Simulation summary

Calculations on interstitial H complexed with Zn on the Al site in α-aluminum oxide (R-3c) (charge +1, spin 1/2, about C1 symmetry, nucleus: Al with 6 O at 1.82 to 1.98 Å, 1.89 Å from the atom with the most spin) with r²SCAN on HSE06 geometries yield a quadrupole coupling constant CQ(²⁷Al) of -2.23 MHz and an integrated spin magnetization in the atom's Voronoi volume of -0.007 electrons.
Calculations on O on the N site complexed with C on the N site in wurtzite aluminum nitride (charge -1, spin 1/2, about Cs symmetry, nucleus: Al with 4 N at 1.86 to 1.91 Å, 3.11 Å from the atom with the most spin, mean of 2 alike) with PBEsol on HSE06 geometries (remark: this charge is never the stable one) yield a quadrupole coupling constant CQ(²⁷Al) of -2.96 MHz and an integrated spin magnetization in the atom's Voronoi volume of 0.011 electrons.